Calculated properties

crystal  symmetry  system  functional  remark  hole mass (harmonic mean over directions) [m_e]
Li$_2$NbAsO$_6$  R-3, No. 148  -  DFT-PBE  -  2.232
HgAlGaS4  P2  +3% shear strain between [010] and [100]  DFT-PBEsol  doubtful  0.493